Computed values

gas-phase dissociation SiEtF2 → SiF2 + C2H5 by CCSD(T)//ωB97X-D3(BJ) (remark: not checked against measurements) => BDE(0 K) 1.60 eV
the gas-phase dissociation SOBr → SBr + O by r2SCAN-D4//ωB97X-D3(BJ) (remark: not checked against measurements) => BDE(0 K) 4.92 eV
gas-phase HC3N fragmentation yielding C2H and CN, parent molecule: cyanoacetylene by ωB97M-V//ωB97X-D3(BJ) (remark: not checked against measurements; unsure, as CCSD(T) disagrees) => BDE(0 K) 6.90 eV
the gas-phase dissociation SiCl3(dmp) → SiCl2(dmp) + Cl, dmp: 3-dimethylaminopropyl by r2SCAN-D4//ωB97X-D3(BJ) (remark: not checked against measurements) => BDE(0 K) 4.35 eV